surface reaction (CH$_3$)$_3$CNH$_2$_ads → CH$_3$C(CH$_2$)(CH$_3$)NH$_2$_ads + H_ads on Mo(110) with 5.3 × 10¹⁴ cm⁻² of preadsorbed Br, cell cross-section 1.12 nm^2 | rev-vdW-DF2 (remark: this method missed its lab check on clean surfaces' barriers; the layer rearranges into a higher form than its reference, and a lower one may exist; any barrier to entering the layer is left out) | transition-state energy referenced to the vapour-phase reactant: -0.13 eV
beta-Ga2O3 (space group C2/m), N on O's site next to interstitial Li, charge +1, spin 1/2, on the O site with 3 Ga at a mean 1.87 Å, about C1 symmetry, nucleus: Ga with 3 O at 1.84 to 1.87 Å and 1 N at 1.89 Å, 1.89 Å from the atom with the most spin | DD-PBE0 on HSE06 geometries | ⁶⁹Ga quadrupolar coupling constant C$_Q$: 15.3 MHz | net spin within the atom's Voronoi cell: -0.001 electrons
Li-substituted ZnSe (F-43m, 3.12% Li occupancy on the Zn site, 6.9×10²⁰ cm⁻³), periodic charge-neutral doping, pristine r2SCAN lattice constants, SOC not included | HSE06 on r²SCAN geometries (remark: this method missed its lab check) | optical bandgap increase with E$_F$ lowered rigidly in the undoped host bands to give the same hole count: 0.279 eV | conductivity effective mass of the undoped host with the same number of holes in the rigid-band model: 0.672 m₀ | unscreened plasma energy of the undoped host in the rigid-band approximation at the same hole concentration: 1.19 eV
NH$_2$-terminated α-cristobalite SiO$_2$(101) at 4.9 NH$_2$ nm⁻², etch step (*O)SiF3 + HF(g) + NH3(g) → *OH + NH3(g) + SiF4(g) (HF breaking the last Si-O back bond, with NH3 as the proton's relay; once the site has reacted with 2 HF), supercell cross-section 1.63 nm² | rev-vdW-DF2//r²SCAN+rVV10 (remark: r2SCAN+rVV10 missed its lab check on barriers; the surface is metastable, as it has a lower form) | E$_a$ from an intermediate: 0.66 eV | relative TS energy (separated reactants = 0): -0.78 eV | reverse activation energy from an intermediate: 0.66 eV